DFT results

Within PET-OMat-S (machine-learned potential), intermetallic Mn5Co2Ni5 (space group C2/m) is found to have a bulk modulus B of 164 GPa.